DFT results

r²SCAN+D4 run on Br2Cd3Se2 [Pmc21, no. 26] finished: magnetization M = 0.00 Bohr magnetons per atom
r²SCAN+rVV10 run on Bi2NaTl [I4/mmm, no. 139] finished: magnetization M = 0.00 Bohr magnetons per atom
hybrid DFT (HSE06) run on RbCa2Sb3O10 [P4/mmm] finished: magnetization M = 0.00 Bohr magnetons per atom
DFT (r2SCAN) run on Fe2P2Th [I4/mmm, no. 139] finished: magnetization M = 0.00 Bohr magnetons per atom
DFT (r2SCAN) run on B6Mo2Th [Immm, no. 71] finished: magnetization M = 0.00 Bohr magnetons per atom
DFT (PBEsol) run on B2SnTi2 [P-6m2, no. 187] finished: magnetization M = 0.00 Bohr magnetons per atom
DFT (r2SCAN) run on BCuSSe [I212121, no. 24] finished: magnetization M = 0.00 Bohr magnetons per atom
r²SCAN+rVV10 run on Ag5AsCl2S4 [Amm2, no. 38] finished: magnetization M = 0.00 Bohr magnetons per atom
DFT (r2SCAN) run on TlYb [Pm-3m, no. 221] finished: magnetization M = 0.00 Bohr magnetons per atom
r²SCAN+rVV10 run on ScTe [P4/nmm, no. 129] finished: magnetization M = 0.00 Bohr magnetons per atom
hybrid DFT (HSE06) run on K2LuS4Sc [P2/m, no. 10] finished: magnetization M = 0.00 Bohr magnetons per atom
DFT (r2SCAN) run on GaLi2Pd [F-43m, no. 216] finished: magnetization M = 0.00 Bohr magnetons per atom
DFT (r2SCAN) run on GaPd2Zr [Fm-3m, no. 225] finished: magnetization M = 0.00 Bohr magnetons per atom
r²SCAN+rVV10 run on O5V2 [P4/nmm, no. 129] finished: magnetization M = 0.00 Bohr magnetons per atom
DFT (r2SCAN) run on O8TiZr3 [I-42m, no. 121] finished: magnetization M = 0.00 Bohr magnetons per atom
r²SCAN+rVV10 run on GeIrLu [Pnma, no. 62] finished: magnetization M = 0.00 Bohr magnetons per atom
r²SCAN+rVV10 run on CaS4Sb2 [R-3m, no. 166] finished: magnetization M = 0.00 Bohr magnetons per atom
DFT (r2SCAN) run on L21 InMnPd2 finished: magnetization M = 1.11 Bohr magnetons per atom
DFT (r2SCAN) run on Ba2GeMg2N4 [Ibam, no. 72] finished: magnetization M = 0.00 Bohr magnetons per atom
DFT (r2SCAN) run on BPd4Sr [Pnma, no. 62] finished: magnetization M = 0.00 Bohr magnetons per atom
DFT (r2SCAN) run on Rb2UZrO6 [P4mm] finished: magnetization M = 0.00 Bohr magnetons per atom
DFT (r2SCAN) run on AlLi5Se [P4/mmm, no. 123] finished: magnetization M = 0.00 Bohr magnetons per atom
r²SCAN+rVV10 run on K3S4V [Pnma, no. 62] finished: magnetization M = 0.00 Bohr magnetons per atom
r²SCAN+U run on Ni4MnO5 [R-3m] finished: magnetization M = 0.00 Bohr magnetons per atom